Simulation summary

compound & space group & method & V/N [Å³/atom] \\
\hline
Na2LiVS4 & Pmn21 & r2SCAN & 22.6 \\